DFT results

## orthorhombic ordered RbTa₀.₅Nb₀.₅O₃ [Imm2], using the K₂TaNbO₆ cell parameters
r²SCAN results
conduction-band effective mass: 0.47 mₑ

## C5H7N11O6 [P-1], at 0.5 GPa
r2SCAN+D3(BJ) results
remark: doubtful
conduction-band effective mass: 4.01 mₑ

## tetragonal Ba₂InO₃Br [P4/nmm]
HSE results
conduction-band effective mass: 0.34 mₑ

## C18H4Br4N4S4 [P-1]
HSE06+D3(BJ) results
remark: doubtful
conduction-band effective mass: 1.31 mₑ

## cubic tin disulfide (SnS₂) [Fd3̄m], P = 2 GPa
MN15-L results
conduction-band effective mass: 0.38 mₑ

## Pb2Mg6Se4Te3S [Fmm2], -3% biaxial strain in the (001) plane
GGA-PBEsol results
conduction-band effective mass: 0.37 mₑ

## orthorhombic ordered Cs₂GeCl₂I₀.₅Br₁.₅ [Amm2]
HSE results
conduction-band effective mass: 0.29 mₑ

## KLi3H4Se4 [P2]
r²SCAN results
conduction-band effective mass: 0.41 mₑ